DFT results

We ran DFT-PBEsol on Cs2HgSe2 (space group C2/m) and found that its direction-averaged hole mass m_h (harmonic mean) is 0.773 mₑ. When CsMg3CdP3 (space group Pmm2) (keeping the CsMg3CdAs3 lattice) is calculated with EV93, the direction-averaged hole mass m_h (harmonic mean) is 1.360 mₑ.